First-principles data

We ran DFT (PBEsol) on adsorbed atomic N on the (111) surface of Ir (space group Fm-3m) (unreconstructed, with the B step (close-packed, with a triangular microfacet), on the vicinal (332) surface with terraces 12.5 Å wide, one N per 8.1 Å of step, with N at the step, in an hcp hollow, bonded to 1 Ir of the step's edge and 2 Ir of the terrace) and found that its z − z(unrelaxed step edge) is 1.09 Å, its Δx from the unrelaxed step edge (+x towards the lower terrace) is -1.64 Å and its shortest N-Ir interatomic distance is 1.95 Å.